Calculated properties

Calculations on thermal ALD of molybdenum on Mo(110) with Mo(CH₂CHCH₂)₄ as the precursor, followed by O₂ and then H₂ (doses: 10 Pa for 2 s then 100 Pa for 10 s then 100 Pa for 10 s, with 5 s purges) with a mean-field microkinetic model on r2SCAN+rVV10//rev-vdW-DF2 (worse than guessing on published processes) (remark: this model missed its lab check; the precursor already loosens a ligand as it lands; the model has no sink for the precursor's carbon, so any that stays limits growth; saturation is unsure, as dense layers rebuild the surface) yield a lower bound of the atomic layer deposition temperature window, scanned over 50–400 °C of 350 °C.
Calculations on thermal ALD of Co on Co(0001) from CoH(PF3)4, then chd (doses: 10 Pa for 2 s then 100 Pa for 10 s, with 5 s purges, chd: 1,3-cyclohexadiene) with a mean-field microkinetic model on r2SCAN+rVV10//rev-vdW-DF2 (worse than guessing on published processes) (remark: this model missed its lab check) yield a lower bound of the atomic layer deposition temperature window, scanned over 50–400 °C of 50 °C and a T_max of the ALD window (temperature scan from 50 to 400 °C) of 75 °C.
With a mean-field microkinetic model on rev-vdW-DF2 (worse than guessing on published processes), we obtain for thermal ALD of Cu on Cu(111) from [Cu(Me-amd)]2, then NH3, then H2 (doses: 10 Pa for 2 s then 100 Pa for 10 s then 100 Pa for 10 s, with 5 s purges, Me-amd: N,N'-dimethylacetamidinate) (remark: this model missed its lab check; the precursor already loosens a ligand as it lands; the model has no sink for the precursor's carbon, so any that stays limits growth) a lower bound of the atomic layer deposition temperature window, scanned over 50–400 °C of 50 °C.
With a mean-field microkinetic model on optB88-vdW//rev-vdW-DF2 (worse than guessing on published processes), we obtain for thermal ALD of Ir on Ir(100) using Ir(hfac)(CO)₂ followed by N₂H₄ (doses: 10 Pa for 2 s then 100 Pa for 10 s, with 5 s purges, hfac: hexafluoroacetylacetonate) (remark: this model missed its lab check; the model has no sink for the precursor's carbon, so any that stays limits growth) a lower bound of the atomic layer deposition temperature window, scanned over 50–400 °C of 350 °C.
Calculations on a thermal ALD recipe for Ru on Ru(101̄5) (pulse order: (EtCp)Ru(DMPD), O₂) (doses: 10 Pa for 2 s then 100 Pa for 10 s, with 5 s purges, dmpd: 2,4-dimethylpentadienyl) with a mean-field microkinetic model on r2SCAN+rVV10//rev-vdW-DF2 (worse than guessing on published processes) (remark: this model missed its lab check; every site acts as a step edge in the model; the precursor already loosens a ligand as it lands; the model has no sink for the precursor's carbon, so any that stays limits growth; saturation is unsure, as dense layers rebuild the surface) yield a lower bound of the atomic layer deposition temperature window, scanned over 50–400 °C of 200 °C.
Calculations on thermal ALD of Rh on Rh(211) using Rh(hfac)(CO)₂ followed by H₂O (doses: 10 Pa for 2 s then 100 Pa for 10 s, with 5 s purges, hfac: hexafluoroacetylacetonate) with a mean-field microkinetic model on optB88-vdW//rev-vdW-DF2 (worse than guessing on published processes) (remark: this model missed its lab check; every site acts as a step edge in the model; the precursor already loosens a ligand as it lands; the model has no sink for the precursor's carbon, so any that stays limits growth) yield a lower bound of the atomic layer deposition temperature window, scanned over 50–400 °C of 125 °C.
With a mean-field microkinetic model on r2SCAN+rVV10//rev-vdW-DF2 (worse than guessing on published processes), we obtain for thermal ALD of tungsten on W(110) with W(CH₃)₆ as the precursor, followed by O₂ and then CH₃OH (doses: 10 Pa for 2 s then 100 Pa for 10 s then 100 Pa for 10 s, with 5 s purges) (remark: this model missed its lab check; the model has no sink for the precursor's carbon, so any that stays limits growth; saturation is unsure, as dense layers rebuild the surface) a lower bound of the atomic layer deposition temperature window, scanned over 50–400 °C of 175 °C.
With a mean-field microkinetic model on r2SCAN+rVV10//rev-vdW-DF2 (worse than guessing on published processes), we obtain for the Ni(CH₂CHCH₂)₂/O₃ thermal ALD process for Ni on Ni(111) (doses: 10 Pa for 2 s then 100 Pa for 10 s, with 5 s purges) (remark: this model missed its lab check; the growth of metal is probably false, as such processes give oxides; the model has no sink for the precursor's carbon, so any that stays limits growth; saturation is unsure, as dense layers rebuild the surface) a lower bound of the atomic layer deposition temperature window, scanned over 50–400 °C of 225 °C.